DFT results

Task: estimate the r2SCAN result for ZnO doped to 10^15 cm⁻³ with lithium, grown at 950 °C in 10^0 bar of hydrogen with the anion chemical potential a fraction 0.85 of the way from the anion-poor to the anion-rich limit, and subsequently annealed at 950 °C (remark: hydrogen from H2 or its compound with the anion, whichever gives it the lower chemical potential).
Answer: Fermi energy ε_F at a temperature of 300 K 0.293 eV, solid solubility as log10(atoms/cm³) 20.65 and thermodynamic supersaturation -1.81 eV